First-principles data

## LiBr(100) covered by ZnSe(110)
r²SCAN+rVV10 results
work of separation: 0.309 J/m^2
closest atomic contact across the interface: 2.64 Å
interfacial dipole: 0.395 eV

## BeS(110) covered by BAs(110)
r²SCAN+rVV10 results
work of separation: 2.10 J/m^2
closest atomic contact across the interface: 1.98 Å
interfacial dipole: 0.954 eV

## PtS(100) covered by CrSb(10-11)
r²SCAN+rVV10 results
remark: this method failed a lab check: work of separation
work of separation: 2.41 J/m^2

## TbTe(100) covered by TaC(100)
r²SCAN+rVV10 results
work of separation: 1.37 J/m^2
closest atomic contact across the interface: 2.45 Å
interfacial contact potential: 0.207 eV

## In2Se3(10-10) covered by SrTl(110)
r²SCAN+rVV10 results
remark: this method failed a lab check: work of separation
work of separation: 1.38 J/m^2

## BaSiO3(001) covered by HfN(100)
r²SCAN+rVV10 results
remark: this method failed a lab check: work of separation
work of separation: 0.785 J/m^2

## Ba2MgWO6(100) covered by tetragonal BaTiO3(100)
r²SCAN+rVV10 results
work of separation: 2.94 J/m^2
closest atomic contact across the interface: 1.85 Å
interfacial dipole: 2.82 eV

## cubic ZrO2(110) covered by rhombohedral Ga2O3(01-12)
r²SCAN+rVV10 results
work of separation: 2.02 J/m^2
closest atomic contact across the interface: 1.88 Å
interfacial dipole: 0.977 eV

## Pm-3n W(100) on I-42m Ag2BaGeS4(001)
r²SCAN+rVV10 results
remark: this method failed a lab check: work of separation
work of separation: 2.53 J/m^2

## Im-3m Mo(100) on Fm-3m LaS(100)
r²SCAN+rVV10 results
work of separation: 2.13 J/m^2
closest atomic contact across the interface: 2.54 Å
interfacial contact potential: 2.16 eV

## Im-3m Na(110) on Cmcm NiB(010), fit 2
r²SCAN+rVV10 results
work of separation: 1.46 J/m^2
closest atomic contact across the interface: 2.75 Å
interfacial contact potential: -2.19 eV

## Im-3m Mo(110) on P63mc BeO(11-20)
r²SCAN+rVV10 results
remark: this method failed a lab check: work of separation
work of separation: 1.19 J/m^2

## YPt2(111) covered by HoRh(111)
r²SCAN+rVV10 results
work of separation: 3.28 J/m^2
closest atomic contact across the interface: 2.54 Å
interfacial contact potential: 0.196 eV

## In2Ge2O7(111) covered by ScGe(111)
r²SCAN+rVV10 results
remark: this method failed a lab check: work of separation
work of separation: 2.11 J/m^2

## MgTiO3(10-14) covered by Ba2HfS4(001)
r²SCAN+rVV10 results
work of separation: 0.736 J/m^2
closest atomic contact across the interface: 2.48 Å
interfacial dipole: -0.788 eV

## Fe(100) covered by TaIr3(100)
r²SCAN+rVV10 results
work of separation: 6.29 J/m^2
closest atomic contact across the interface: 2.57 Å
interfacial contact potential: 1.30 eV